Computed values

compound & symmetry & theory & result \\
\hline
Ni2AsP & P21/c & r2SCAN & hyperbolic spectral bandwidth Δ(ħω) 0.00 eV; average interband ε₂ between 800 and 2500 nm 48 \\
Ir$_{5}$W$_{4}$V & No. 123 & r2SCAN & bulk modulus B$_{0}$ 343 GPa \\
ZnY$_{2}$Ge$_{2}$ & No. 127 & r2SCAN & nearest-neighbour Ge–Ge distance 2.50 angstrom; distance between the nearest zinc and germanium atoms 2.79 angstrom; distance between the nearest yttrium and germanium atoms 2.89 angstrom \\
EuAgSeF & P4/nmm & r2SCAN & C$_{abs}$/V of a small sphere in water (400–700 nm) 3.6 μm²/μm³; C$_{abs}$/V of a small sphere in water (700–1350 nm) 4.3 μm²/μm³ \\
sodium tetraphenylborate & No. 121 & r2SCAN+rVV10 shifted to the HSE06 gap & refractive index perpendicular to the c axis at 589 nm 1.88; refractive index at 589 nm for light polarized along c 1.72 \\
Zn$_{3}$AuPt$_{2}$Zr$_{3}$ & No. 189 & r2SCAN & zinc 3d occupation number per atom 9.9; barycentre of the filled part of the Zn 3d band referenced to the Fermi energy -7.38 eV \\
AlGaTi & No. 141 & r2SCAN & imaginary part of the interband dielectric function at 0.5 eV 63; imaginary part of the interband dielectric function at 0.75 eV 44; imaginary part of the interband dielectric function at 1 eV 37; imaginary part of the interband dielectric function at 1.25 eV 33; imaginary part of the interband dielectric function at 1.5 eV 26; imaginary part of the interband dielectric function at 2 eV 20 \\
Cs3Sc2US6 & C2/m & r2SCAN+rVV10 & mean atomic volume 27.1 Å3/atom \\
Zn$_{6}$Ni$_{6}$Y & No. 71 & r2SCAN & colour parameter L* 83; CIELAB a* 2; colour coordinate b* 8; colour coordinate C* (CIELAB) 8 \\
DyNd$_{2}$Tl$_{3}$Te$_{6}$ & No. 12 & r2SCAN+rVV10 & effective hole mass along the ab-plane normal 0.18 m_e; hole eff. mass (b direction) 0.25 m_e; hole mass along the a-axis 0.25 m_e \\
BaZnF4 & Cmc21 & r2SCAN & bulk modulus B$_{0}$ 62 GPa \\
Y$_{4}$AsP$_{2}$S & No. 10 & r2SCAN & imaginary part of the interband dielectric function at 3 eV 8.2; imaginary part of the interband dielectric function at 5 eV 8.4 \\
AgYCa$_{2}$ & No. 99 & r2SCAN & intraband plasma frequency 2.92 eV; v$_{F}$,rms 4.31 ×10⁵ m/s; λ × ρ$_{0}$ 26.4 ×10⁻¹⁶ Ω m²; minimum plasma energy ħω_p 2.76 eV; maximum plasma energy ħω_p 2.99 eV; ρ$_{0λ}$ along the best axis 26.1 ×10⁻¹⁶ Ω m² \\
Bi$_{3}$Sc$_{5}$ & No. 193 & r2SCAN & distance between the nearest scandium and bismuth atoms 2.92 angstrom; nearest-neighbour Sc–Sc distance 3.01 angstrom \\
Nb$_{5}$ZrC$_{5}$ & No. 12 & r2SCAN & average Bader charge of Zr 1.97 e; average Bader charge of Nb 1.51 e; average Bader charge of C -1.90 e \\
Pd$_{5}$TiMg$_{4}$ & No. 123 & r2SCAN & N(E$_{F}$) 0.41 per eV per atom \\
In$_{5}$Se$_{6}$ & No. 12 & r2SCAN+rVV10 & mean atomic volume 25.1 Å3/atom \\
AgFe$_{4}$Nb & No. 216 & r2SCAN & imaginary part of the interband dielectric function at 3 eV 18; imaginary part of the interband dielectric function at 5 eV 8.8 \\
MoCdTlF$_{6}$ & No. 163 & r2SCAN+U & ab-plane hole mass 4.1 m_e; c-axis hole mass m$_{h}$,c 3.5 m_e \\
AlPtSm & No. 62 & r2SCAN & bulk modulus B$_{0}$ 115 GPa \\
ZnNi$_{2}$O$_{5}$ & No. 12 & r2SCAN+U & intraband plasma frequency 1.97 eV; v$_{F}$,rms 3.75 ×10⁵ m/s; λ × ρ$_{0}$ 49.2 ×10⁻¹⁶ Ω m²; minimum plasma energy ħω_p 0.02 eV; maximum plasma energy ħω_p 3.22 eV; ρ$_{0λ}$ along the best axis 18.6 ×10⁻¹⁶ Ω m² \\
Sc$_{2}$Rb$_{2}$Sb$_{2}$S & No. 139 & r2SCAN+rVV10 & magnitude of the Sc quadrupole coupling constant 19.7 MHz; highest nuclear quadrupole resonance frequency of scandium 3.86 MHz; main component V$_{zz}$ of the EFG tensor at Sb -2.98 ×10²¹ V/m²; (V$_{xx}$ − V$_{yy}$)/V$_{zz}$ at the Sb site 0.00; magnitude of the Sb quadrupole coupling constant 39.1 MHz; highest nuclear quadrupole resonance frequency of antimony 11.7 MHz \\
Sn$_{2}$InCoTe & No. 123 & r2SCAN+rVV10 & main component V$_{zz}$ of the EFG tensor at Co -4.25 ×10²¹ V/m²; (V$_{xx}$ − V$_{yy}$)/V$_{zz}$ at the Co site 0.00; magnitude of the Co quadrupole coupling constant 43.1 MHz; highest nuclear quadrupole resonance frequency of cobalt 9.25 MHz; main component V$_{zz}$ of the EFG tensor at In -37.1 ×10²¹ V/m²; (V$_{xx}$ − V$_{yy}$)/V$_{zz}$ at the In site 0.00 \\
Pd$_{3}$LaSi & No. 99 & r2SCAN & imaginary part of the interband dielectric function at 0.5 eV 76; imaginary part of the interband dielectric function at 0.75 eV 40; imaginary part of the interband dielectric function at 1 eV 25; imaginary part of the interband dielectric function at 1.25 eV 24; imaginary part of the interband dielectric function at 1.5 eV 22; imaginary part of the interband dielectric function at 2 eV 14 \\
C$_{20}$H$_{12}$N$_{2}$O$_{8}$ & No. 2 & r2SCAN+rVV10 & formation energy from the elements -0.24 eV per atom \\
Co$_{5}$Ge$_{2}$ & No. 185 & r2SCAN & average atomic basin volume of cobalt from Bader analysis 11.0 Å^3; average atomic basin volume of germanium from Bader analysis 13.3 Å^3 \\
Al$_{2}$Na$_{2}$Te$_{3}$S & No. 5 & r2SCAN+rVV10 & average Bader charge of Na 0.85 e; average Bader charge of Al 2.12 e; average Bader charge of Te -1.44 e; average Bader charge of S -1.62 e \\
Gd3ScO & Pm-3m & r2SCAN & R at λ = 450 nm 49 %; R at λ = 550 nm 54 %; R at λ = 633 nm 57 %; R at λ = 650 nm 57 % \\
Pd$_{2}$NiMg & No. 123 & r2SCAN & maximum spin moment within an atomic sphere 0.85 μB \\
AgRb$_{2}$F$_{5}$ & No. 123 & r2SCAN & conduction-band effective mass 0.74 m_e \\
purple gold (AuAl$_{2}$) & - & r2SCAN & average Bader charge of Au -3.72 e; average Bader charge of Al 1.86 e \\
Nb3Se4S2 & P3m1 & r2SCAN+rVV10 & niobium 4d occupation number per atom 4.0; selenium 4p occupation number per atom 4.3; barycentre of the filled part of the Se 4p band referenced to the Fermi energy -2.92 eV; sulfur 3p occupation number per atom 4.4; barycentre of the filled part of the S 3p band referenced to the Fermi energy -3.19 eV \\